## CdMnSSe (R3m, no. 160)
LDA results
remark: not the ground state
magnetic moment: 1.25 μB/atom

## FePd (iron palladium) (P63/mmc, no. 194), (10-10) surface, t_film = 4.6 Å
PBEsol results
magnetic moment: 1.64 μB/atom

## inverse Heusler Mn2CoSi (F-43m), (110) surface, 7.9 Å film
PBE results
remark: doubtful
magnetic moment: 1.15 μB/atom

## TiMnGa2 (Pmmm), (110) surface, 8.8 Å film
LDA results
magnetic moment: 0.53 μB/atom

## TiHfZrNbO8 (Pmmm, no. 47)
PBEsol results
magnetic moment: 0.03 μB/atom

## CoCu(100) (C2/m, no. 12), t_film = 4.0 Å
PBEsol results
magnetic moment: 0.83 μB/atom

## NiCu (C2/m)
PBEsol results
magnetic moment: 0.13 μB/atom

## CoNiCu, thin film exposing the (100) face, film thickness ca. 12 Å, {0001} surface in the underlying hexagonal setting, Rh substitution at the outermost Co positions
r²SCAN results
magnetic moment: 0.59 μB/atom

## Mn3Au3Sn2 (Amm2, no. 38)
PBE results
magnetic moment: 1.43 μB/atom

## CrCl3 (P3212), sheet, 2 layers
LDA results
magnetic moment: 0.75 μB/atom

## BaFe2P2O8(100) (P-1, no. 2), t_film = 4.0 Å
r²SCAN results
magnetic moment: 0.62 μB/atom

## EuTe (Fm-3m), (001) surface, 9.6 Å film
PBEsol results
magnetic moment: 3.49 μB/atom